{"compound": "LiZrON", "space_group": "#63", "method": "AFQMC on cohesion (against r²SCAN+rVV10)", "AFQMC correction to the cohesive energy [eV atom⁻¹]": 0.01}
{"compound": "chalcopyrite CdGeAs2", "space_group": "I-42d", "method": "AFQMC on cohesion (against r²SCAN+rVV10)", "AFQMC correction to the cohesive energy [eV atom⁻¹]": -0.13}
{"compound": "CuAl2PN4", "space_group": "#7", "method": "AFQMC on cohesion (against r²SCAN)", "AFQMC correction to the cohesive energy [eV atom⁻¹]": 0.02}
{"compound": "Mg3ZnO4 (magnesium zinc oxide)", "space_group": "#221", "method": "AFQMC on cohesion (against r²SCAN)", "AFQMC correction to the cohesive energy [eV atom⁻¹]": -0.05}
{"compound": "MgZn3O4", "space_group": "I4/mmm", "method": "AFQMC on cohesion (against r²SCAN)", "AFQMC correction to the cohesive energy [eV atom⁻¹]": 0.00}
{"compound": "AgBr (silver(I) bromide)", "space_group": "#194", "method": "AFQMC on cohesion (against r²SCAN+rVV10)", "AFQMC correction to the cohesive energy [eV atom⁻¹]": -0.13}
{"compound": "Ag4TeO5", "space_group": "#87", "method": "AFQMC on cohesion (against r²SCAN)", "AFQMC correction to the cohesive energy [eV atom⁻¹]": -0.10}
{"compound": "AgGaTeI2", "space_group": "Cm", "method": "AFQMC on cohesion (against r²SCAN+rVV10)", "AFQMC correction to the cohesive energy [eV atom⁻¹]": -0.07}